Computed values

crystal & space group & case & theory & remark & formation energy E_f [eV] \\
\hline
Y3Zn & P4/mmm & neutral interstitial Zn (Zn_i), 32-atom simulation cell, Y-rich chemical potentials & r²SCAN & - & 0.95 \\
HfPTe & C2/m & neutral vacant Hf site (Va_Hf), 30-atom supercell, elemental reference states & SevenNet-l3i5 (machine-learned potential) & doubtful: it relaxed to a cell whose proportions differ from the given one's by over 8% & 3.99 \\
Ag3As2O8 & P-1 & neutral vacant Ag site (Va_Ag) (5-fold site), 26-atom supercell, elemental reference states & r²SCAN & - & 1.90 \\
ordered CdS0.125Se0.125Te0.75 & Cm & neutral vacant Te site (Va_Te) (site 5 of 6), 32-atom supercell, elemental reference states & mBEEF & doubtful: it includes the strain energy of another functional's geometry & 2.70 \\
InGa3As4 & Pm & neutral As vacancy (site 3 of 4), 32-atom cell, from the pure elements & r²SCAN & - & 2.95 \\
Nb2WVS8 & Pmm2 & neutral vanadium on the Nb site (site 2 of 2), 24-atom supercell, elemental reference states & HSE06+D3(BJ) & doubtful: it includes the strain energy of another functional's geometry & -0.27 \\
K2NaRhH6 & P-3m1 & neutral vacant H site (Va_H), 30-atom supercell, elemental reference states & GGA-PBEsol & - & 1.46 \\
Sc2Ir5P2 & P4/mmm & neutral vacant Ir site (Va_Ir) (14-fold site), 36-atom supercell, elemental reference states & HSE06 & doubtful: it includes the strain energy of another functional's geometry & 2.09 \\
La2ScTe2S2 & I4/mmm & neutral Te on the S site (Te_S), 35-atom supercell, elemental reference states & r2SCAN+SOC & doubtful: it includes the strain energy of another functional's geometry & 2.62 \\
LaGa6Al & P4/mmm & neutral interstitial H (H_i), 32-atom supercell, elemental reference states & MACE-MPA-0 (machine-learned potential) & doubtful & 0.46 \\
HfTa2VC3 & R3m & neutral vacant Ta site (Va_Ta) (site 1 of 2), 28-atom supercell, elemental reference states & PET-OMat-S (machine-learned potential) & - & 4.58 \\
Sc6SnSe5 & C2/m & neutral Se vacancy (site 1 of 3), 36-atom cell, from the pure elements & SevenNet-l3i5 (machine-learned potential) & - & 4.14 \\
gamma-lead tetragermanate & - & neutral vacant Ge site (Va_Ge) (site 1 of 3), 28-atom supercell, elemental reference states & HSE06 & doubtful: it includes the strain energy of another functional's geometry & 13.16 \\
RhCo6Pt & P4/mmm & neutral vacant Rh site (Va_Rh), 32-atom supercell, elemental reference states & MACE-MPA-0 (machine-learned potential) & - & 1.88 \\
Ca2RhPt3 & R-3m & neutral vacant Pt site (Va_Pt), 24-atom supercell, elemental reference states & r2SCAN+D3(BJ)-ATM & - & 2.72 \\
ScIn2Ga3N6 & Cm & neutral In on the Ga site (In_Ga) (site 1 of 3), 36-atom supercell, elemental reference states & HSE06 & doubtful: it includes the strain energy of another functional's geometry & 1.21 \\